Computed values

SnGe₂SiTe₅S₃ in P1, #1
functional: PBEsol+D3(BJ)
remark: doubtful: it includes the strain energy of another functional's geometry
mixing enthalpy with respect to P-4 SnGe₂SiTe₈ and P-4 SnGe₂SiS₈: 5.343 meV atom⁻¹